BiIK2O6 (R-3) | DFT (PBE) | net magnetization: 0.00 μ_B/atom
AgCl7Ta (P-1) | r2SCAN meta-GGA | net magnetization: 0.00 μ_B/atom
CrCs2PS5 (P2_1) | r2SCAN+rVV10 | net magnetization: 0.00 μ_B/atom
Ba3Ga4Ge2H4 (P3m1) | r2SCAN meta-GGA | net magnetization: 0.00 μ_B/atom
Co4Ni3O9 (Imm2) | r2SCAN+U | net magnetization: 0.00 μ_B/atom
MgNaO4V (R-3) | r2SCAN+rVV10 | net magnetization: 0.00 μ_B/atom
sodium metaborate (R-3c) | r2SCAN+rVV10 | net magnetization: 0.00 μ_B/atom
Au3Bi3Gd2 (Imm2) | r2SCAN meta-GGA | net magnetization: 0.00 μ_B/atom
defect chalcopyrite CdGa2Te4 (I-4) | r2SCAN+rVV10 | net magnetization: 0.00 μ_B/atom
As2Au3K2Rb (R-3m) | r2SCAN+rVV10 | net magnetization: 0.00 μ_B/atom
CoF6KSr (P-1) | r2SCAN+U | net magnetization: 0.00 μ_B/atom
TaCrCo2As2 (I-42d) | DFT (PBE) | net magnetization: 0.50 μ_B/atom
Cu3O8Rh4 (C2/m) | r2SCAN meta-GGA | net magnetization: 0.07 μ_B/atom
Lu2NiSn6 (Cmmm) | r2SCAN meta-GGA | net magnetization: 0.00 μ_B/atom
F4FeH4N (I-4c2) | r2SCAN meta-GGA | net magnetization: 0.00 μ_B/atom
Br6Cu2Mn (C2/m) | r2SCAN+U+rVV10 (remark: the magnetic order is undecided) | net magnetization: 0.33 μ_B/atom
Au2Ga2MgSn (P4_2/nnm) | r2SCAN meta-GGA | net magnetization: 0.00 μ_B/atom
BaMgS4Si (I-4) | r2SCAN+rVV10 | net magnetization: 0.00 μ_B/atom
Al3B2O20P5 (C2) | r2SCAN meta-GGA | net magnetization: 0.00 μ_B/atom
InTi6S8 (P-6) | r2SCAN meta-GGA | net magnetization: 0.00 μ_B/atom
Co3FeMn (Cm) | r2SCAN meta-GGA | net magnetization: 2.37 μ_B/atom
Mn2BiSb (P-3m1) | r2SCAN+rVV10 | net magnetization: 1.89 μ_B/atom
AgBa3CoFeO8 (P3m1) | r2SCAN+U (remark: the magnetic order is undecided) | net magnetization: 0.57 μ_B/atom
BiPd3 (P6_3/mmc) | r2SCAN meta-GGA | net magnetization: 0.00 μ_B/atom
Be2F5K (C2) | r2SCAN+rVV10 | net magnetization: 0.00 μ_B/atom
Ba2O6SnZr (P-3m1) | HSEsol | net magnetization: 0.00 μ_B/atom
B4CrSc (Cmmm) | DFT (PBE) | net magnetization: 0.00 μ_B/atom
Fe4O11Sr4 (I4/mmm) | r2SCAN+U | net magnetization: 0.00 μ_B/atom
Fe2RuSb3V3 (Imm2) | r2SCAN+rVV10 | net magnetization: 0.00 μ_B/atom
ordered BaMg0.5Zn1.5Bi2 (P-4m2) | DFT (PBE) | net magnetization: 0.00 μ_B/atom
Bi2SnTe4 (R-3m) | HSE06 hybrid DFT | net magnetization: 0.00 μ_B/atom
Nb2Si6Zr (C222) | DFT (PBE) | net magnetization: 0.00 μ_B/atom